At the HSE06 level, magnesium metagermanate ilmenite (uniaxial strain ε = +1% along [0001]) shows a lattice parameter along the a axis of 4.928 Å, a lattice constant c of 13.88 Å, a theoretical density of 4.947 g/cc, an average distance from each atom to its closest neighbor of 1.893 Å, a distance from germanium to the closest atom in its first coordination shell of 1.861 Å and a longest Ge–neighbour distance in the first coordination sphere of 1.945 Å. Experiment gives unstrained MgGeO3 (hexagonal, R-3) a = 4.94, c = 13.76 Å (single crystal). Experiment gives unstrained MgGeO3 (ilmenite, R-3) a density of 4.97 g/cm³.
According to r2SCAN0, arsenic(II) sulfide (AsS) (C2/c) has a theoretical bandgap energy of 2.95 eV. As measured, AsS (realgar, P21/c) has a band gap of 2.5 eV.
According to PBEsol+DMFT, Ag2Cr2SnS6 (C2) has a largest paramagnetic-state d-shell local moment at long times of 3.112 Bohr magnetons and a largest instantaneous d-electron local moment of 3.324 Bohr magnetons.
At the MACE-MPA-0 (machine-learned potential) level, GdNiGa4Ge2 (R-3m) (remark: without LO-TO splitting) shows an ω_max(Γ) of 215 cm^-1.
At the PET-MAD-S 1.6 (machine-learned potential) level, Mg7Bi2 (P-31m) shows an incompressibility of 44 GPa.
At the rMS-RPBEl level, RuIrNi3Al5 (P4mm) shows an electronic DOS in a window of about ±0.2 eV centered on the Fermi energy of 0.433 states/eV per atom.
At the r2SCAN+D3(BJ)-ATM level, C11H24Cl6Tl2Te2 (P-1) shows a theoretical bandgap energy of 2.75 eV.
According to r2SCAN, WRu2Ni3Al4 (P4mm) (uniaxial strain ε = +1% along [110]) has an electronic DOS in a window of about ±0.2 eV centered on the Fermi energy of 0.594 states/eV per atom and an applied uniaxial stress (σ > 0 for tension) of 2.475 GPa.
At the r2SCAN level, CrV3P4 (Pm) (under biaxial strain of -1% in the (001) plane) shows a lattice parameter along the a axis of 5.382 Å, a lattice parameter b of 3.123 Å, a lattice constant c of 6.100 Å, a theoretical density of 5.325 g/cc, an average distance from each atom to its closest neighbor of 2.317 Å and a distance from phosphorus to the closest atom in its first coordination shell of 2.296 Å.
At the r2SCAN+rVV10 level, HfPt3Se5Te3 (P3m1) shows a formation enthalpy of -0.55 eV/atom.
At the r2SCAN level, Ti4TaC5 (I4/m) shows a lattice parameter along the a axis of 6.889 Å, a lattice constant c of 4.360 Å, a theoretical density of 6.942 g/cc, an average distance from each atom to its closest neighbor of 2.164 Å, a distance from titanium to the closest atom in its first coordination shell of 2.160 Å and a longest Ti–neighbour distance in the first coordination sphere of 2.191 Å.
At the PBEsol level, Ru3Ag2Co2 (C2/m) shows a total magnetic moment per atom of 0.42 μ_B/atom.